CuIr in P-6m2, no. 187
functional: PBEsol
lowest optical phonon at the zone centre (negative if imaginary): 104.9 cm⁻¹

Ca2SnO4 in Pbam, no. 55, uniaxial strain ε = -1.5% along [001]
functional: PET-MAD-S 1.6+D3(BJ) (machine-learned potential)
lowest optical phonon at the zone centre (negative if imaginary): 106.0 cm⁻¹

ordered Sn0.25Si0.75 in P-4m2, no. 115
functional: r²SCAN
lowest optical phonon at the zone centre (negative if imaginary): 107.0 cm⁻¹

Na2Ga in I4/mcm, no. 140
functional: MACE-MPA-0 (machine-learned potential)
lowest optical phonon at the zone centre (negative if imaginary): 68.20 cm⁻¹

RuNi3Si8 in Cmmm
functional: GFN1-xTB (tight binding)
lowest optical phonon at the zone centre (negative if imaginary): -101.8 cm⁻¹

GaAl2Sb2As in Imm2
functional: PBE
lowest optical phonon at the zone centre (negative if imaginary): 64.76 cm⁻¹

wurtzite InAs, +1% biaxial strain in (0001), no Poisson relaxation
functional: PBEsol
lowest optical phonon at the zone centre (negative if imaginary): 39.11 cm⁻¹

Pb2ZrHfO6 in P4/mmm, no. 123
functional: SevenNet-0 (machine-learned potential)
lowest optical phonon at the zone centre (negative if imaginary): -168.0 cm⁻¹

CdHgSTe in P3m1
functional: PW91
lowest optical phonon at the zone centre (negative if imaginary): 21.83 cm⁻¹

YSc2InN4 in R-3m, no. 166
functional: PET-MAD-S 1.6+D3(BJ) (machine-learned potential)
lowest optical phonon at the zone centre (negative if imaginary): 104.5 cm⁻¹

RuSi in P213, on the lattice of FeSi
functional: r²SCAN
lowest optical phonon at the zone centre (negative if imaginary): 215.2 cm⁻¹

HfN in P63/mmc
functional: PBEsol
lowest optical phonon at the zone centre (negative if imaginary): 100.3 cm⁻¹

CdInAlO4 in R3m
functional: r²SCAN
lowest optical phonon at the zone centre (negative if imaginary): 71.01 cm⁻¹

Li2PdO2 in Immm, no. 71, biaxially strained by +2% in the (100) plane
functional: RPBE
lowest optical phonon at the zone centre (negative if imaginary): 224.6 cm⁻¹

Ag5CuSb2 in Pm
functional: PET-MAD-S 1.6 (machine-learned potential)
lowest optical phonon at the zone centre (negative if imaginary): 39.59 cm⁻¹

wurtzite CdS in P63mc, +1.6% biaxial strain in the (0001) plane
functional: PBE
lowest optical phonon at the zone centre (negative if imaginary): 43.02 cm⁻¹